Computed values

When Ag2F(01-11) on a Ni3P(110) substrate is calculated with r2SCAN+rVV10, the work of separation is 1.63 J/m², the minimum atom–atom distance between film and substrate is 2.06 angstrom and the CPD is -0.22 eV. When TiN(001) on a GaN(11−20) (wurtzite structure) substrate is calculated with r2SCAN+rVV10 (remark: this method failed its lab check), the work of separation is 1.26 J/m², the work of adhesion (capped at twice the metal surface energy) is 1.26 J/m² and the equilibrium contact angle is 107 °.